DFT results

1. HgCs2H2Br6 in C2/m: r²SCAN+rVV10 number of 4p electrons per bromine atom in filled states 5.5, occupied Br 4p band centre relative to the VBM -1.92 eV
2. Ga5PtRu4 in P4/mmm: r2SCAN meta-GGA real part ε_1 of the complex permittivity for 633 nm light 3.0, imaginary relative permittivity (2nk) at 633 nm 9.0
3. BiRb2SbO4 in C2: r2SCAN meta-GGA average Bader charge of Rb 0.84 e, average Bader charge of Bi 1.71 e, average Bader charge of Sb 1.79 e, average Bader charge of O -1.30 e
4. Hf2BN in Cmcm: r2SCAN meta-GGA interband imaginary permittivity ε″ at 3 eV 12, interband imaginary permittivity ε″ at 5 eV 5.7
5. IrRuCaSi2 in I-4m2: r2SCAN meta-GGA (remark: metallic, and in good metals electrons carry most of the heat) electronic thermal conductivity κ_e at room temperature estimated using the Wiedemann-Franz law 29 W/mK, B/G 1.62, P-wave velocity V_P 5.72 km s⁻¹, transverse sound velocity 3.32 km s⁻¹, mean sound speed 3.69 km s⁻¹, Debye characteristic temperature 429 K, amorphous limit of the lattice thermal conductivity 1.0 W/mK
6. CuNi2Sc5 in I4/mcm: r2SCAN meta-GGA mean Sc Bader volume 13.4 Å3, mean Ni Bader volume 25.1 Å3, mean Cu Bader volume 30.3 Å3
7. Ru5Hf4Y in P4/mmm: r2SCAN meta-GGA abs. cross section per particle volume (small sphere in water, 400–700 nm) 12 μm²/μm³, abs. cross section per particle volume (small sphere in water, 700–1350 nm) 4.4 μm²/μm³
8. SnZn8Mg3 in P3m1: r2SCAN meta-GGA orbital-resolved DOS at E_F for Zn 3d (eV⁻¹ per Zn atom) 0.007, orbital-resolved DOS at E_F for Sn 5s (eV⁻¹ per Sn atom) 0.057, orbital-resolved DOS at E_F for Sn 5p (eV⁻¹ per Sn atom) 0.31
9. PdNb4Se8 in P63/mmc: r2SCAN meta-GGA interband imaginary permittivity ε″ at 0.5 eV 35, interband imaginary permittivity ε″ at 0.75 eV 24, interband imaginary permittivity ε″ at 1 eV 15, interband imaginary permittivity ε″ at 1.25 eV 5.6, interband imaginary permittivity ε″ at 1.5 eV 4.3, interband imaginary permittivity ε″ at 2 eV 7.4
10. ZnCaSrF6 in P-31c: r2SCAN meta-GGA theoretical minimum direct band gap 6.09 eV
11. Nb6VNi in I4/mmm: r2SCAN meta-GGA Ni quadrupolar coupling constant C_Q (absolute value) 6.19 MHz, highest nuclear quadrupole resonance frequency of nickel 3.09 MHz
12. ordered LaAs0.5P0.5 in P4/mmm: r²SCAN+rVV10 shortest La–As distance 3.06 Å, shortest La–P distance 3.06 Å
13. FeZrHfSi2 in C2/m: r2SCAN meta-GGA orbital-resolved DOS at E_F for Hf 5d (eV⁻¹ per Hf atom) 0.46, orbital-resolved DOS at E_F for Zr 4d (eV⁻¹ per Zr atom) 0.60, orbital-resolved DOS at E_F for Fe 3d (eV⁻¹ per Fe atom) 0.87, orbital-resolved DOS at E_F for Si 3p (eV⁻¹ per Si atom) 0.099
14. ScIrPtSn in F-43m: HSE06 hybrid DFT theoretical band gap 0.00 eV
15. ThTlLiSe3 in Cmcm: r²SCAN+rVV10 shifted to the HSE06 gap refractive index at 589 nm for light polarized along a 2.95, RI at 589 nm (along b) 2.78, refractive index at 589 nm for light polarized along c 2.81
16. HfY3Sb5 in P6_3/mcm: r²SCAN+rVV10 number of 4d electrons per yttrium atom in filled states 2.1, number of 5d electrons per hafnium atom in filled states 3.2, occupied Hf 5d band centre relative to E_F -2.58 eV, number of 5s electrons per antimony atom in filled states 1.6, occupied Sb 5s band centre relative to E_F -9.52 eV, number of 5p electrons per antimony atom in filled states 3.6